DFT results

| Formula | Space group | System | Method | Remark | net spin magnetic moment per cell [Bohr magnetons] | Maximum atom-resolved spin moment [Bohr magnetons] | lab value |
|---|---|---|---|---|---|---|---|
| InAl2P2As | P3m1 | Se_P defect (next to 1 Al and 3 In), 1 of 8 replaced | PBE0 | doubtful | 0.000 | 0.000 | - |
| ordered BiSbS1.5Te1.5 | - | Hf_Sb defect (site 1 of 2) in a sheet, 1 of 4 replaced | PW91 | doubtful | 0.305 | 0.039 | - |
| ordered Ge1.5Si1.5N4 | R3 | V_N[0] defect (next to 3 Ge), cell size N_atoms = 28 | SCAN | - | 1 | 0.131 | - |
| AgCuS | Cmcm | S_Ag[0] defect, cell size N_atoms = 24 | PBEsol | doubtful | 0.014 | 0.002 | - |
| bcc Fe | - | - | AM05 | - | 36.33 | 2.258 | ordered moment = 2.18 μB (for Fe, net of 3d and 4s parts, neutron diffraction) |
| BaSr2Ti3O9 | P-3m1 | vanadium substitutional on Ti (site 1 of 2), 1 of 9 replaced | PBE | - | 1 | 0.548 | - |
| NaLiGeTeO6 | R3 | V substituting for Ge, 1 in 4 | r2SCAN | - | 0.999 | 0.960 | - |
| AlSb | P3m1 | neutral Al vacancy, under -0.75% of biaxial strain in the (0001) plane, 36-atom cell | PBEsol | doubtful | 0.127 | 0.014 | - |